First-principles data

* Rb2NaMnH6 in P-3m1: DFT-HSE06 E_form -0.14 eV atom⁻¹
* L21 Cu2GaSc(1 1 0) surface, 8.6-Å-thick slab: DFT-HSE06 WF 3.89 eV